DFT results

TPSS predicts that a neutral Sc vacancy in rock-salt ScN (#225) (periodic cell with 32 atoms) has a D(E) averaged from about 0.4 eV below to about 0.4 eV above EF of 0.255 states/eV per atom. r2SCAN+D3(BJ) gives a neutral S self-interstitial in SnPtS2Te2 (#6) (periodic cell with 24 atoms) a calculated maximum bandgap in the neighbourhood of the Fermi energy of 0.303 eV and a calculated ε(lowest unoccupied) − ε(highest occupied) of 0.303 eV. r2SCAN predicts that a neutral Ge self-interstitial in Sn6GeO8 (#186) (30-atom supercell, elemental reference states) has a formation energy E_f of 2.9 eV. HSE06 gives TlPdF3 (#221) a D(E) averaged from about 0.4 eV below to about 0.4 eV above EF of 0.225 states/eV per atom. PBEsol gives the (010) facet of HfCo6Zn5 (#65) (slab thickness = 6.1 Å) a total magnetic moment per atom of 0.3 μB per atom. HSE06 predicts that Al replacing Zn (site 1 of 2) in ordered Mg0.2Zn0.8O (#71) (site fraction 1/20) (remark: doubtful: it includes the strain energy of another functional's geometry) has an energy of substitution of -2.0 eV. PBEsol predicts that the (110) facet of ZrRuSb (#216) (slab thickness = 6.6 Å) has an E_surf of 1.6 J/m2. LDA predicts that the (100) facet of Cs2NbSeCl5 (#107) (slab thickness = 7.3 Å) (remark: doubtful: it includes the strain energy of another functional's geometry) has an E_surf of 0.1 J/m2. PBEsol predicts that La4N2SSe2 (#12) (remark: doubtful) has a total (electronic + ionic) dielectric constant of 22. PET-OMAD-S (machine-learned potential) predicts that Ti3ZnN (#194) has a lowest ω_opt(Γ) (< 0 if imaginary) of 94.44 cm-1. SOGGA predicts that Hg substituting for Cd (site 3 of 3) in Cd3Zn2S3Te2 (Cm) (1 in 9) has a calculated ε(lowest unoccupied) − ε(highest occupied) of 0.000 eV. WC predicts that a neutral Ge vacancy in SnGeSi (#164) (periodic cell with 24 atoms) has a D(E) averaged from about 0.4 eV below to about 0.4 eV above EF of 0.289 states/eV per atom. MACE-MPA-0 (machine-learned potential) predicts that Co4NiCu (#156) has a compression modulus of 188 GPa. PBEsol gives the (101) facet of scheelite GdNbO4 (slab thickness = 14.2 Å) an average distance from each atom to its closest neighbor of 1.947 angstrom, a film thickness t from the outermost nuclear positions of 13.28 angstrom and a minimum nearest-neighbour distance of 1.825 angstrom. r2SCAN+D3(BJ) predicts that Cl replacing S (site 1 of 8) in HfZr2SnS8 (#156) (site fraction 1/24) (remark: doubtful) has an energy of substitution of 0.0 eV. rev-vdW-DF2 gives Li replacing Ag in SrAu2Ag2 (#139) (site fraction 1/10) (remark: doubtful: it includes the strain energy of another functional's geometry) an energy of substitution of -0.7 eV. HSE06+D3 predicts that Sb2S3 (#14) has a calculated Eg (direct) of 2.589 eV. In the lab, Sb2S3 (Pnma) shows a smallest direct gap of 1.72 eV (single crystal, optical absorption). PBEsol gives the (010) surface of CoPd3Ni3 (Imm2) (8.9 Å film) an E_surf of 2.3 J/m2. LDA predicts that the (100) facet of SrMg2PtIn (#107) (slab thickness = 8.7 Å) (remark: doubtful: it includes the strain energy of another functional's geometry) has an E_surf of 1.0 J/m2. PBEsol gives ordered RbCl0.8I0.2 (#12) a compression modulus of 15 GPa. LDA predicts that the (11-20) facet of HfZr2N (#166) (slab thickness = 6.4 Å) has a calculated bandgap of 0.0 eV. rVV10 gives Cl replacing S (site 1 of 4) in TaSn3S8 (#10) (site fraction 1/16) an energy of substitution of -0.5 eV. MACE-MPA-0 (machine-learned potential) predicts that Re8CrFeSi6 (#121) has a cell volume per atom of 13 Å3/atom. PBEsol predicts that the (100) facet of Au5Ag2Al (#55) (slab thickness = 5.6 Å) has an E_surf of 1.1 J/m2.